Simulation summary

Formula & System & Theory & Remark & Shortest bond length O-Al [Å] & Longest bond length O-Al [Å] \\
\hline
hydroxylated α-Al2O3(0001), with 5.1 terminal OH and 5.1 bridging OH per nm² & surface O atom (bonded to 3 Al; 2.4 Å below the adsorbate-free surface's top heavy atom) beside reacted HCl (split into Cl (with no bond to the surface) and H (on O)), coverage 0.73 per nm² & r2SCAN+rVV10 & other products may be lower & 1.71 & 1.87 \\